| crystal | system | method | remark | binding energy (positive if bound) relative to 2 separate atoms of interstitial F 8.9 Å into the GaAs (Fermi level at the VBM of GaAs) [eV] | binding energy (positive if bound) relative to 2 separate atoms of interstitial F 8.9 Å into the GaAs (Fermi level at mid-gap of GaAs) [eV] | binding energy (positive if bound) relative to 2 separate atoms of interstitial F 8.9 Å into the GaAs (Fermi level at the CBM of GaAs) [eV] |
|---|---|---|---|---|---|---|
| normal As-As bond with 2 extra F atoms near the Al₂O₃/GaAs(001) interface with As termination | 1.0 Å deep in GaAs, interface 1, top As-terminated GaAs(001)/Al₂O₃ interface | DFT-r2SCAN | one site in one model; the passivant doesn't stay bonded at the defect; the defect moves or rebonds away from this site; not checked against measurements | 5.40 | 5.40 | 5.40 |